Calculated properties

wurtzite GaN in P63mc, N on Ga's site, charge -1, spin 1/2, about Cs symmetry, nucleus: Ga with 4 N at 1.93 to 2.14 Å, 3.08 Å from the atom with the most spin, mean of 2 alike | PBEsol on HSE06 geometries (remark: the isotropic part lacks core polarization) | ⁶⁹Ga isotropic hyperfine coupling: 24.4 MHz | anisotropic part (A∥ − a_iso)/2 of the ⁶⁹Ga hyperfine interaction: 1.88 MHz